DFT results

| Formula | Functional | Remark | Work of separation [J m⁻²] |
|---|---|---|---|
| Ta₂C(0001) on an AgGaSe₂(103) substrate | r2SCAN+rVV10 | this method failed a lab check: work of separation | 2.73 |